First-principles data

## rutile-structured TiO2 with Al-for-Ti and F-for-O substitutions (1 and 1, respectively, per 8-f.u. supercell), lowest arrangement found, (101) film clamped to the lattice of SnO2, space group P1, the ideal rutile cell's axes
DFT-LDA results
remark: not checked against measurements; for one orientation of the dopants; undoped rutile TiO2 comes out much too soft; includes local shifts around the defects
mean polar displacement of Ti along a: 0.095 Å
mean polar displacement of Ti along b: 0.011 Å
mean polar displacement of Ti along c: 0.103 Å

## perovskite phase of SrTiO3, (001) film at 0% biaxial strain, space group Cc, pseudocubic axes a ≤ b
DFT (PBEsol) results
remark: not checked against measurements; functionals disagree on how polar it is; its symmetry isn't settled; omits the quantum motion that keeps real SrTiO3 non-polar
mean polar displacement of Ti along a: 0.053 Å
mean polar displacement of Ti along b: 0.052 Å
mean polar displacement of Ti along c: 0.051 Å

## perovskite CaTiO3 with 5 Hf for Ti in 8 formula units, one quasi-random cell, stress-free, space group P1, pseudocubic axes a ≤ b ≤ c
DFT-LDA results
remark: not checked against measurements; includes local shifts around the defects
mean polar displacement of Ti along a: 0.066 Å
mean polar displacement of Ti along b: 0.000 Å
mean polar displacement of Ti along c: 0.065 Å

## SrTiO3–CaTiO3 perovskite superlattice with (111) orientation, 1 and 3 cation planes in turn, stress-free, space group P21, pseudocubic axes a ≤ b ≤ c
DFT (PBEsol) results
remark: not checked against measurements; functionals disagree on how polar it is; omits the quantum motion that keeps real SrTiO3 non-polar
mean polar displacement of Ti along a: 0.000 Å
mean polar displacement of Ti along b: 0.035 Å
mean polar displacement of Ti along c: 0.035 Å

## Al-substituted rutile TiO2 (16-f.u. supercell, 2 Al_Ti, 1 oxygen vacancy), lowest arrangement found, (001) film at +1% biaxial strain, space group Fmm2, the ideal rutile cell's axes a ≤ b
DFT-LDA results
remark: not checked against measurements; the rutile cell can't hold a distortion that may lower it; functionals disagree on whether it's polar; undoped rutile TiO2 comes out much too soft; includes local shifts around the defects
mean polar displacement of Ti along a: 0.036 Å
mean polar displacement of Ti along b: 0.036 Å
mean polar displacement of Ti along c: 0.000 Å

## rutile TiO2, (111) film at +3% biaxial strain, space group Cc, the ideal rutile cell's axes a ≤ b
DFT (PBEsol) results
remark: not checked against measurements; functionals disagree on how polar it is; undoped rutile TiO2 comes out much too soft
mean polar displacement of Ti along a: 0.043 Å
mean polar displacement of Ti along b: 0.043 Å
mean polar displacement of Ti along c: 0.049 Å

## SrTiO3–CaTiO3 perovskite superlattice with (110) orientation, 1 and 1 cation planes in turn, stress-free, space group P42mc, pseudocubic axes a ≤ b
r2SCAN+rVV10 results
remark: not checked against measurements; omits the quantum motion that keeps real SrTiO3 non-polar
mean polar displacement of Ti along a: 0.000 Å
mean polar displacement of Ti along b: 0.000 Å
mean polar displacement of Ti along c: 0.143 Å

## defective SrTiO3 in the perovskite structure with 1 O vacancy and 1 Ti-site Mg per 4 f.u., lowest arrangement found, stress-free, space group Pm, pseudocubic axes a ≤ b ≤ c
r2SCAN+rVV10 results
remark: not checked against measurements; omits the quantum motion that keeps real SrTiO3 non-polar; includes local shifts around the defects
mean polar displacement of Ti along a: 0.006 Å
mean polar displacement of Ti along b: 0.000 Å
mean polar displacement of Ti along c: 0.111 Å

## perovskite SrTiO3 with 1 Zr for Ti in 4 formula units, (001) film clamped to the lattice of SrRuO3, space group P1, pseudocubic axes a ≤ b
DFT (PBEsol) results
remark: not checked against measurements; functionals give different space groups; for one orientation of the dopants; omits the quantum motion that keeps real SrTiO3 non-polar; includes local shifts around the defects
mean polar displacement of Ti along a: 0.015 Å
mean polar displacement of Ti along b: 0.014 Å
mean polar displacement of Ti along c: 0.098 Å

## anatase TiO2 with 1 Ti replaced by Zr in a supercell of 8 formula units, (001) film at -2% biaxial strain, space group P2, the ideal anatase cell's axes a ≤ b
DFT (PBEsol) results
remark: not checked against measurements; its symmetry isn't settled; includes local shifts around the defects
mean polar displacement of Ti along a: 0.001 Å
mean polar displacement of Ti along b: 0.001 Å
mean polar displacement of Ti along c: 0.000 Å
ionic polarization from formal charges: 0.1 μC/cm²

## TiO2 in the anatase structure with 1 interstitial Mg accompanying 1 Mg-for-Ti substitution per 8 formula units, lowest arrangement found, stress-free, space group P1, the ideal anatase cell's axes a ≤ b
r2SCAN+rVV10 results
remark: not checked against measurements; includes local shifts around the defects
mean polar displacement of Ti along a: 0.023 Å
mean polar displacement of Ti along b: 0.013 Å
mean polar displacement of Ti along c: 0.011 Å

## anatase-phase TiO2 with 1 La substituted for Ti and 1 Li inserted interstitially in a cell of 8 formula units, lowest arrangement found, stress-free, space group P1, the ideal anatase cell's axes a ≤ b
DFT (PBEsol) results
remark: not checked against measurements; includes local shifts around the defects
mean polar displacement of Ti along a: 0.031 Å
mean polar displacement of Ti along b: 0.029 Å
mean polar displacement of Ti along c: 0.065 Å

## perovskite SrTiO3 with 1 Zr for Ti in 4 formula units, (001) film at -2% biaxial strain, space group P4, pseudocubic axes a ≤ b
DFT (PBEsol) results
remark: not checked against measurements; for one orientation of the dopants; omits the quantum motion that keeps real SrTiO3 non-polar; includes local shifts around the defects
mean polar displacement of Ti along a: 0.000 Å
mean polar displacement of Ti along b: 0.000 Å
mean polar displacement of Ti along c: 0.109 Å

## Sn-doped rutile TiO2 (1 Sn replacing Ti in 8 formula units), (110) film clamped to the lattice of SnO2, space group Cm, the ideal rutile cell's axes a ≤ b
DFT (PBEsol) results
remark: not checked against measurements; undoped rutile TiO2 comes out much too soft; includes local shifts around the defects
mean polar displacement of Ti along a: 0.054 Å
mean polar displacement of Ti along b: 0.054 Å
mean polar displacement of Ti along c: 0.146 Å

## perovskite phase of SrTiO3, (001) film clamped to the lattice of SrVO3, space group I4cm, pseudocubic axes a ≤ b
DFT (PBEsol) results
remark: not checked against measurements; omits the quantum motion that keeps real SrTiO3 non-polar
mean polar displacement of Ti along a: 0.000 Å
mean polar displacement of Ti along b: 0.000 Å
mean polar displacement of Ti along c: 0.116 Å

## rutile TiO2 with 1 Hf for Ti in 8 formula units, (110) film clamped to the lattice of IrO2, space group Imm2, the ideal rutile cell's axes a ≤ b
DFT (PBEsol) results
remark: not checked against measurements; functionals give different space groups; for one orientation of the dopants; undoped rutile TiO2 comes out much too soft; includes local shifts around the defects
mean polar displacement of Ti along a: 0.000 Å
mean polar displacement of Ti along b: 0.000 Å
mean polar displacement of Ti along c: 0.168 Å